DFT results

- ordered W0.75Mo0.25O3 (space group P4/mmm), +2% biaxial (110) strain at constant perpendicular cell length: DFT (LDA) (remark: doubtful) energy relative to the unstrained cell 18.05 meV/atom